First-principles data

Q: What does r²SCAN give for MnTe in P63/mmc (-1% biaxial strain in the (0001) plane)?
A: The net magnetic moment μ is 0.00 μB per atom.

Q: What does TM give for orthorhombic AgFeSnSe$_4$ in Imma, No. 74 (+2% biaxial strain parallel to (001))?
A: The net magnetic moment μ is 0.14 μB per atom.